DFT results

Compound, Space group, System, Functional, Remark, Calculated band-gap energy [eV]
Zr3NiO, Cmcm, "(001) biaxial strain, ε = +1%", DFT (r2SCAN), -, 0.0
ordered NaBeAs0.25P0.75, Imm2, -, DFT-PBEsol, -, 1.2
Be4SO3, Amm2, "(001)-plane biaxial strain: +2%, cell clamped out of plane", DFT (LDA), -, 2.8
RbN3, R-3m, -, evGW0@r2SCAN, -, 7.1
Li2Au2SnPbO4, C2, -, HISS+SOC, -, 1.8
NbMoPt6, P-6m2, -, GAM, -, 0.0
Pb6S3Se2Te, P3m1, -, HISS, -, 1.6
MgB2F8, C2/m, -, HSE06+D3(BJ), doubtful, 10.7